Calculated properties

| crystal | space group | system | theory | remark | ²⁹Si isotropic hf coupling (Axx + Ayy + Azz)/3 [MHz] | b(²⁹Si) (A∥ = a + 2b) [MHz] |
|---|---|---|---|---|---|---|
| c-elemental silicon | - | aluminum at a substitutional site paired with gold at a substitutional site (Al_Si–Au_Si), charge +1, spin 1/2, about Cs symmetry, nucleus: Si with 4 Si at 2.35 to 2.36 Å, 3.74 Å from the atom with the most spin, mean of 2 alike | PBEsol on HSE06 geometries | the isotropic part lacks core polarization | -11.6 | -3.79 |
| quartz (silicon(IV) oxide) | P3_221 | platinum incorporated on the silicon sublattice (Pt_Si), charge +1, spin 1/2, about C2 symmetry, nucleus: Si with 4 O at 1.59 to 1.68 Å, 3.13 Å from the atom with the most spin, mean of 2 alike | HSE06 | the ground state is unsure; the isotropic part lacks core polarization | 2.10 | -0.25 |
| sinoite (disilicon dinitride oxide) | - | titanium incorporated on the silicon sublattice (Ti_Si), charge -2, spin 1, about C1 symmetry, nucleus: Si with 3 N at 1.64 to 1.75 Å and 1 O at 1.65 Å, 3.13 Å from the atom with the most spin | DD-PBE0 on HSE06 geometries | this charge is never the stable one; the ground state is unsure; the isotropic part lacks core polarization | -15.2 | 0.50 |
| zinc-blende SiGe | F-43m | Cu on Si's site, an ordered alloy, charge -2, spin 1/2, about Cs symmetry, nucleus: Si with 4 Ge at 2.41 Å, 5.88 Å from the atom with the most spin, mean of 2 alike | DD-PBE0 on HSE06 geometries | the isotropic part lacks core polarization | -25.2 | -4.31 |
| beta-trisilicon tetranitride | P6_3/m | iron incorporated on the silicon sublattice (Fe_Si), charge -2, spin 2, about Cs symmetry, nucleus: Si with 4 N at 1.66 to 1.76 Å, 3.14 Å from the atom with the most spin, mean of 2 alike | HSE06 | the isotropic part lacks core polarization | -3.63 | -0.48 |
| 3C-SiC | F-43m | Cl on C's site, 3C polytype, charge +2, spin 1/2, about Td symmetry, nucleus: Si with 3 C at 1.82 Å and 1 Cl at 2.31 Å, with the most spin, mean of 4 alike | HSE06 | the cell is far too small for this state; the isotropic part lacks core polarization | -13.9 | -6.92 |
| HfO2 | Pca21 | Si on Hf's site, charge +1, spin 1/2, about C1 symmetry, nucleus: Si with 6 O at 1.78 to 1.87 Å, part of the defect, 1.78 Å from the atom with the most spin | r2SCAN on HSE06 geometries | the electron may be partly the host's own; the isotropic part lacks core polarization | 29.9 | -0.43 |